Calculations on wurtzite AlN co-doped with Ca (16.7% of cation sites) and Hf (16.7% of cation sites) ((0001) film at +1% biaxial strain, one quasi-random Al32Ca8Hf8N48 cell) with r²SCAN+rVV10 (remark: this method missed its lab check) yield a squared thickness-mode coupling factor k_t² of 14.2 %.

With rev-vdW-DF2, we obtain for the reaction Rh(acac)3* + H* → Rh(acac)2* + Hacac* on Rh(111) (Hacac: acetylacetone (enol), acac: acetylacetonate) (remark: this method puts whole depositions too far uphill) a reaction energy E_rxn, non-interacting separate adsorbates of -1.19 eV.